At the DFT (r2SCAN) level, AgAuCl3Cs2I3 in Amm2 (Amm2 order with 67% unlike pairs) (remark: doubtful: it includes the strain energy of another functional's geometry) shows a ΔEf of -1.1 eV per atom.
At the PET-OMat-S (machine-learned potential) level, ordered PbSe0.5Te0.5 in P3m1 (on the lattice of Hg2SeTe) (remark: without LO-TO splitting) shows an ω_max(Γ) of 131 cm^-1.
According to GFN1-xTB (tight binding), Al5As5InP in Cm has a lowest zone-center optical phonon frequency (negative if imaginary) of 18.73 cm^-1.
At the DFT (PBEsol) level, Ca3AsBr3 in Pm-3m shows a ΔEf of -1.9 eV per atom.